DFT results

F$_9$Fe$_2$Sc in P$\bar{3}$m1
functional: r2SCAN+U
valence-band hole effective mass within the ab plane: 2.9 m_0
effective mass of holes in the c direction: 3.0 m_0

Ag$_2$Al$_2$Bi$_2$Cl$_8$S$_3$ in P$\bar{6}$2c
functional: r2SCAN+rVV10
valence-band hole effective mass within the ab plane: 0.43 m_0

C$_9$H$_{12}$CuN$_4$O$_6$ in P$\bar{1}$
functional: r2SCAN+rVV10
m$_h$* along [011]: 6.6 m_0

C$_{14}$H$_{14}$B$_2$N$_2$O$_{12}$Pt in P$\bar{1}$
functional: r2SCAN+rVV10
hole effective mass along the a axis: 0.60 m_0

Ca$_3$F$_7$ in C2/m
functional: r²SCAN
hole effective mass m$_h$* at 17° to the [101] axis: 3.2 m_0
m*$_h$,b: 4.0 m_0
hole effective mass m$_h$* at 5° to the [10$\bar{1}$] axis: 14 m_0

Cl$_4$MoO in P$\bar{1}$
functional: r2SCAN+rVV10
hole effective mass m$_h$* at 10° to the [1$\bar{1}$0] axis: 4.3 m_0
hole effective mass m$_h$* at 9° to the [110] axis: 6.0 m_0
effective mass of holes at 12° to the ab-plane normal: 22 m_0

AlVF5 in Immm
functional: r2SCAN+U
hole effective mass along the a axis: 7.2 m_0

Fr$_3$IO in P6$_3$/mmc
functional: r2SCAN+rVV10
valence-band hole effective mass within the ab plane: 8.6 m_0
effective mass of holes in the c direction: 12 m_0

BaLaInSe4 in P21/m
functional: r2SCAN+rVV10
m*$_h$,b: 0.24 m_0
hole effective mass along a*: 3.0 m_0
effective mass of holes in the c direction: 3.4 m_0

Rb2FeIF6 in I4/mmm
functional: r2SCAN+U
valence-band hole effective mass within the ab plane: 4.9 m_0

LiNa$_3$O$_6$Pb$_2$ in C2/m
functional: r²SCAN
hole effective mass m$_h$* at 2° from [100]: 2.8 m_0
m*$_h$,b: 3.2 m_0
effective mass of holes at 2° to the ab-plane normal: 12 m_0

AgCoF$_6$Fr$_2$ in Immm
functional: r2SCAN+U
effective mass of holes in the c direction: 1.5 m_0
hole effective mass along the a axis: 10 m_0
m*$_h$,b: 10 m_0

GaGeI$_3$ in Cmcm
functional: r2SCAN+rVV10
hole effective mass along the a axis: 0.38 m_0
effective mass of holes in the c direction: 0.44 m_0
m*$_h$,b: 0.63 m_0

ThH2Po in Pmmn
functional: r²SCAN
m*$_h$,b: 0.26 m_0
effective mass of holes in the c direction: 0.44 m_0
hole effective mass along the a axis: 0.48 m_0

C$_{13}$H$_9$BrF$_3$N in P2$_1$/m
functional: r2SCAN+rVV10
m*$_h$,b: 2.1 m_0
hole effective mass m$_h$* at 12° to the [10$\bar{1}$] axis: 4.8 m_0
hole effective mass m$_h$* at 7° to the [101] axis: 32 m_0

Mo2O5 in Pmmn
functional: r2SCAN+U+rVV10
hole effective mass along the a axis: 1.4 m_0
effective mass of holes in the c direction: 3.9 m_0